DFT results

wz-ZnO with Y and compensating vacancies on 8.33% and 4.17% of the cation lattice sites, respectively, cell and ions relaxed to zero stress, one Zn42Y4O48 SQS cell, single ferroelectric domain
functional: LDA
remark: not checked against measurements
piezoelectric constant e31: -0.86 C/m²
piezoelectric constant e15: -0.66 C/m²
piezoelectric constant e31,f of a clamped film: -1.40 C/m²

3C-SiC (space group F-43m), substitutional In impurity at the Si site, each chemical potential set to the energy per atom of the pure element
functional: HSE06
remark: not checked against measurements
formation energy with Fermi level in mid gap: 4.30 eV
most stable charge with Fermi level in mid gap: -1 e
formation energy with Fermi level at valence band top (charge 0): 4.88 eV
formation energy with Fermi level at valence band top (charge -1): 5.41 eV

aqueous cleavage of the Si-C bond of Si(OH)3-CH2Cl (a cluster model of a low-k film, as made or after a plasma) by water, associative mechanism, in pure water, 3 extra water molecules treated explicitly
functional: DLPNO-CCSD(T)/CBS//B3LYP-D4 plus ωB97M-V/SMD solvation
remark: this method missed its lab check; in ωB97M-V/SMD it lies below a neighboring minimum, so is no barrier from that side
Gibbs energy of the first transition state relative to the separated reactants (Si-O forms, 25 °C): 56.8 kJ/mol

NO adsorbed on Si(100)-(2×1), with one Cl on each dimer atom, coverage 0.85 per nm², intact
functional: r²SCAN+rVV10
remark: the gap nearly closes, so it's sensitive to the cell and method; at best metastable, as a reacted form is lower in r2SCAN+rVV10
net Bader charge on the adsorbate: 0.00 e
vacuum level shift on adsorption: -0.04 eV
magnitude of the adsorbate's Hirshfeld spin moment: 0.98 μB

interstitial O in amorphous In-Ga oxide (In:Ga = 2:1), at a site where it rests at charge 0 as a peroxide ion, with O bonded to In at 2.15 Å, In at 2.15 Å, and O bonded to Ga at 1.93 Å, In at 2.30 Å
functional: DD-PBE0
remark: a learned potential made the glass; not checked against measurements, and a related check on crystals missed; a single hole may be bound too weakly; one site in one model
effective correlation energy U: -1.12 eV

model of the native oxide film on cobalt, wurtzite CoO(0001) with bridging OH at a surface density of 5.7 nm⁻², reaction O-H* + Ru(EtCp)2 → O-Ru(EtCp)* + EtCpH (Ru(EtCp)2 = bis(ethylcyclopentadienyl)ruthenium) at a full inhibitor layer of butanethiol (bound by BuSH + OH* → C4H9S* + H2O; 5.7 per nm²), less one molecule per cell,, lateral cell area 1.40 nm², under 10 Pa of gas
functional: transition-state theory on optB88-vdW//r²SCAN+rVV10
remark: not checked against measurements; a structure isn't fully relaxed; from a constrained structure, not a true saddle; this method nearly closes the oxide's gap; with estimated vibrations
log10 of the rate constant of the reaction from the adsorbed state in s⁻¹ (250 °C): -41.0

amorphous multicomponent oxide with In, Ga and Zn cations in a mole ratio of 4:2:3, O atom (bonded to 2 In and 2 Zn at 2.01 to 2.17 Å), undefected host, quenched structure no. 5
functional: r2SCAN
remark: such values missed their lab check; a learned potential made the glass
quadrupole coupling C_Q of ¹⁷O: 3.24 MHz
field-gradient asymmetry η: 0.34

the aqueous cleavage of the In-Sb bond of In(OH)2(H2O)-SbH2 (a cluster model of InSb) by H3PO4, 3 further explicit waters, etchant at 1 mol/L, a path on which the metal first binds the new group
functional: PBE0-D3(BJ)/SMD//B3LYP-D4
remark: this method missed its lab check; includes the metal's uptake of water; the metal may hold too few waters
Gibbs energy of the reactant complex relative to the separated reactants (25 °C): -49.2 kJ/mol
Gibbs energy of the first transition state relative to the separated reactants (In-O forms, 25 °C): -21.8 kJ/mol
Gibbs energy of the first intermediate relative to the separated reactants (with the bond whole and a new group other than water on the metal, 25 °C): -68.2 kJ/mol
Gibbs energy of the second transition state relative to the separated reactants (2 H transfers, 25 °C): 46.2 kJ/mol
Gibbs energy of the second intermediate relative to the separated reactants (with the bond whole and a new group other than water on the metal, 25 °C): 13.5 kJ/mol
Gibbs energy of the third transition state relative to the separated reactants (In-Sb breaks, 25 °C): 24.2 kJ/mol

AlN(10-10), with one NH2 on each top Al and one H on each top N, band of the bend of NH bonded to three Al (the higher in wavenumber of 2 such; 2 modes per cell) at the reacting site before the step N-H* + SiMe3(NMe2) → N-SiMe3* + HNMe2, 0.9 nm² cell
functional: PBEsol
remark: not checked against measurements; rough, from few k-points
infrared intensity (per cell, summed over both in-plane directions): 270 km/mol

bridged organosilica glass (SiCOH) with 25% CH2 and 75% O bridges (simulated as Si32C16O48H32), reaction Si-O + HCl → Si-Cl + H-O of one molecule with one Si-O bond, typical-bond average, N = 3
functional: PBE0-D3(BJ) on r²SCAN+rVV10 geometries
remark: barely checked against measurements; the glass is a bond-switching model; probably about 0.2 eV too low, to judge by coupled cluster on molecules; at some sites the attacked bond doesn't fully break; a higher saddle may lie on the way; at some sites a higher saddle may lie on the way
transition-state energy (relative to the free gas and the empty glass): 1.61 eV
activation barrier (from the molecule's lowest state beside the bond): 1.91 eV

the gas-phase reaction AsH2(SH) → AsH + H2S
functional: PBE0-D3(BJ)
remark: not checked against measurements
reaction enthalpy at 298 K: 170.1 kJ/mol
reaction entropy at 298 K and 1 bar: 132 J/(mol K)

amorphous SiOCN with 11 at.% H (Si40O40N18C10H14 model), one H2 molecule, at rest in the deepest energy well of a single cell, centered 2.55 Å from the closest atom of the undisturbed matrix, with a closest H–H contact of 2.40 Å
functional: r²SCAN+rVV10
remark: the glass is a bond-switching model
Bader charge of the molecule: 0.00 e
bond length in the molecule: 0.748 Å
largest displacement of an atom of the glass: 0.04 Å
strain energy of the glass: 0.00 eV

zinc-blende AlAs (space group F-43m), F on As's site, charge +2, F relaxed off the site, no free-carrier scattering, 1e20 defects/cm³
functional: PBEsol (partly with r²SCAN force constants) + T-matrix and Boltzmann transport
remark: the same calculation in r2SCAN missed its lab check on dopants that give free carriers
mean phonon-defect scattering rate from the mass change alone (0.5 THz): 0.011 ns⁻¹
mean phonon-defect scattering rate from the mass change alone (1 THz): 0.18 ns⁻¹
mean phonon-defect scattering rate from the mass change alone (1.5 THz): 0.97 ns⁻¹
mean phonon-defect scattering rate from the mass change alone (2 THz): 4.0 ns⁻¹
mean phonon-defect scattering rate from the mass change alone (3 THz): 34 ns⁻¹
mean phonon-defect scattering rate from the mass change alone (4 THz): 81 ns⁻¹

a-InZnO (In:Zn = 5:1), In atom (bonded to 6 O; 2.89 Å from the defect) at interstitial H (charge +1; as a hydroxyl; nearest metals In at 2.6 Å, In at 2.7 Å, In at 2.9 Å, In at 3.0 Å and In at 3.2 Å)
functional: HSE06 on r²SCAN geometries
remark: such values missed their lab check, which had only other elements; a learned potential made the glass; the sign means little, as η is near 1
quadrupole coupling C_Q of ¹¹⁵In: 191 MHz

amorphous multicomponent oxide with In, Ga and Zn cations in a mole ratio of 3:1:1, O atom (bonded to 3 In and 1 Zn; 2.84 Å from the defect) at an O vacancy holding two H (charge 0; as two H on metals; the missing O was bonded to 3 In and 1 Ga; nearest metals Ga at 1.8 Å, In at 2.3 Å, In at 2.7 Å, In at 2.7 Å and In at 3.4 Å)
functional: r2SCAN
remark: not checked against measurements; a learned potential made the glass; with the core hole its sign may differ
initial-state O 1s binding-energy shift (relative to its element's mean in the defect-free film): 0.05 eV
initial-state O 1s binding-energy shift (relative to the same atom without the defect): -0.15 eV

Ti5Si3 (space group P63/mcm), Si on Ti's site paired with one Ti vacancy
functional: r2SCAN
remark: not checked against measurements; uses lower magnetic states in which it wasn't relaxed
binding energy (positive if they attract) (Ti vacancy and Si on Ti's site): 0.11 eV

4-atom Cu cluster adsorbed on H-passivated Ge(100)-2×1, one H bonded to every dimer atom, most favorable adsorption geometry found, cluster unreacted with the surface
functional: r²SCAN+rVV10
remark: this method missed its lab check; an atom lies within the surface; may include a change of the surface itself; includes the cost of raising sunken adatoms to the surface; rests on an intact structure that is metastable against reacting with the surface; the flat form isn't level
binding energy per atom against isolated adatoms (positive if bound): 0.73 eV
energy to detach one atom as an isolated adatom: 1.11 eV

Si0.5Ge0.5(100), with OH on each dimer's Si and H on its Ge, on alternate sides of the row, etch step (*Ge)(*GeH)(*Si)Si(OH) + HF(g) + H2O(g) → (*Ge)(*GeH)SiF(OH) + *SiH + H2O(g) (HF breaking the Si-Si back bond, with H2O as the proton's relay), at the Si that starts bonded to O at 1.66, Si at 2.36, Ge at 2.40 and Ge at 2.47 Å, whose 2.36 Å bond breaks, 1.22 nm² cell
functional: HSE06-D3(BJ)//r²SCAN+rVV10
remark: not checked against measurements; one random arrangement of the alloy; other bonds change too
reaction energy (from the separated reactants to the separated products): -0.83 eV
reaction energy (from the separated reactants to the adsorbed products, before desorption): -1.27 eV
desorption energy of the gaseous product: 0.44 eV

gaseous LuO, name: lutetium monoxide
functional: binary-encounter-Bethe (BEB) theory on Hartree-Fock orbitals with an ωB97M-V threshold
remark: not checked against measurements; Hartree-Fock's electronic state may differ from DFT's
total electron-impact ionization cross section at 8 eV: 0.323 Å²
total electron-impact ionization cross section at 10 eV: 0.813 Å²
total electron-impact ionization cross section at 12 eV: 1.51 Å²
total electron-impact ionization cross section at 15 eV: 2.59 Å²
total electron-impact ionization cross section at 20 eV: 3.85 Å²
total electron-impact ionization cross section at 30 eV: 5.23 Å²

C-doped GaAs (F-43m, 8.1×10²⁰ cm⁻³, 3.7% of As sites substituted), non-SOC calculation, ordered array of neutral impurities, host at its undoped r2SCAN lattice constants
functional: HSE06 on r²SCAN geometries
remark: not checked against measurements
shift on doping of the lowest level into which the conduction band edge splits: -0.189 eV
spectral weight of the lowest level into which the conduction band edge splits: 81 %
shift on doping of the second-lowest level into which the conduction band edge splits: 0.444 eV
spectral weight of the second-lowest level into which the conduction band edge splits: 16 %

a-InGaZnO (In:Ga:Zn = 5:1:3) with one O atom replaced by F, threefold O site in the pristine host, with Zn at 1.99 Å and In at 2.05 and 2.09 Å
functional: DD-PBE0
remark: a learned potential made the glass; not checked against measurements; one site in one model
reaction energy of filling the O vacancy (negative if favourable) (from ½F2, charge 0 when empty and +1 when filled, Fermi level at the conduction band minimum): -4.12 eV
reaction energy of filling the O vacancy (negative if favourable) (from ½F2, charge +2 when empty and +1 when filled, Fermi level at the conduction band minimum): -4.80 eV

TiN(111), with a full layer of O in the places of the next N, and H on one O in three versus amorphous SiO2 with 4.1 OH per nm², initial uptake of HfI4 with no inhibitor, precursor at 10 Pa
functional: transition-state theory on r²SCAN+rVV10 (no better than guessing on published processes)
remark: this method missed its lab check on sticking probabilities; first steps on ideal surfaces, not a film's selectivity; one patch of a glass that a learned potential made; the reference surface relaxed to a lower form; the slab has a lower form; this approach missed its lab check on selectivity
log10 of the uptake rate on oxidised TiN over that on SiO2 (150 °C): 0.0
log10 of the uptake rate on oxidised TiN over that on SiO2 (250 °C): 0.0
log10 of the uptake rate on oxidised TiN over that on SiO2 (350 °C): -0.2

Mo on W's site in free-standing monolayer WSSe (Janus 2H)
functional: HSE06
remark: such sites, shapes and spins missed their lab check
net spin moment (charge 0): 0.0 μB
distance from the Mo atom to its nearest neighbour, S (charge 0): 2.41 Å
Bader charge of the Mo atom (charge 0): 1.15 e

the transition state of the gas-phase reaction MoO2Br2 + Si(NH2)4 → MoO(OSi(NH2)3)(NH2)Br2, singlet path; second reactant: a molecular model of an amino group; surface modeled: silicon nitride
functional: ωB97X-V
remark: another of the model's groups binds in the highest saddle, which may lie too low
Si-N distance (breaking bond): 1.97 Å
Si-N Mayer bond order (breaking bond): 0.75
Mo-N distance (forming bond): 2.16 Å
Mo-N Mayer bond order (forming bond): 0.68
Si-O distance (forming bond): 1.85 Å
Si-O Mayer bond order (forming bond): 0.70

one F atom on free-standing pristine monolayer 1H-WS2
functional: transition-state theory on HSE06-D3(BJ) on r²SCAN+rVV10 geometries
remark: not checked against measurements; the atom probably desorbs more easily than it passes; rough, by a factor of ten or more; no tunnelling
log10 of the rate of crossing the barrier through the sheet in s⁻¹ (from where it lands, 25 °C): -49.8
log10 of the rate of crossing the barrier through the sheet in s⁻¹ (from where it lands, 400 °C): -15.7

GaI⁻ formation by electron attachment to gas-phase GaBrI with loss of a neutral bromine atom
functional: r²SCAN-D4//ωB97X-D3(BJ)
remark: not checked against measurements
thermochemical threshold energy at 0 K: 1.30 eV

SiCl2CH2CHCH2* dissociation to SiClCH2CHCH2* + Cl* on Si-terminated PtSi(011) (cell axes ordered b < a < c)
functional: optB88-vdW//rev-vdW-DF2
remark: the same calculation in rev-vdW-DF2 missed its lab check
activation barrier from the adsorbed reactant: 0.11 eV

gas-phase dissociative ionization e⁻ + MoF5(NHMe) → MoF5 + NHMe⁺ (rearranged) + 2 e⁻
functional: B2GP-PLYP-D3(BJ)//ωB97X-D3(BJ)
remark: not checked against measurements
thermochemical threshold energy at 0 K: 8.38 eV

gas-phase reaction SiH3N(CH3)2 + CH3OH → SiH3OCH3 + HN(CH3)2
functional: ωB97M-V//ωB97X-D3(BJ)
Eckart tunneling factor at the highest transition state (100 °C): 2.5
Eckart tunneling factor at the highest transition state (200 °C): 1.7
Eckart tunneling factor at the highest transition state (300 °C): 1.4
Eckart tunneling factor at the highest transition state (400 °C): 1.3

a-HfO2 slab with 6.7 surface OH per nm², reaction [C4H9O3P]H* + MoO2Cl2 → [C4H9O3P]MoO2Cl* + HCl at a full inhibitor layer of butylphosphonic acid (bound by BuPO3H2 + OH* → PC4H10O3* + H2O; 3.3 per nm²), in-plane cell area 1.19 nm²
functional: optB88-vdW//r²SCAN+rVV10
remark: not checked against measurements; an unconfirmed saddle; one patch of a glass that a learned potential made
transition-state energy (relative to the separated reactants): 0.04 eV
activation barrier (from the adsorbed state): 0.82 eV

sapphire (Al2O3), substitutional K impurity at the Al site, charge state -2, off-center K, free-carrier scattering neglected, defect concentration 1×10²⁰ cm⁻³, directionally averaged
functional: r²SCAN + T-matrix and Boltzmann transport
remark: this method missed its lab check on dopants that give free carriers; the defect's scattering is probably a little low
reduction of the lattice thermal conductivity at 300 K: 25 %
added thermal resistivity at 300 K: 8.6 m K/kW

scission of surface-bound Ir(CH2CHCH2)(CH2CHCH) into surface-bound Ir(CH2CHCH2) and CH2CHCH on Ir(111)
functional: rev-vdW-DF2
remark: this method missed its lab check
activation barrier from the adsorbed reactant: 0.47 eV